{"compound": "B2 iron rhodium", "space_group": "Pm-3m, cubic", "method": "DFT (PBEsol)", "magnetic moment [μB per atom]": 2.1, "lab value": "saturation moment per atom 1.85 μB (CsCl-type, polycrystal, 52.0 at.% Rh; high-temperature ferromagnetic phase, extrapolated to 0 K, magnetization)"}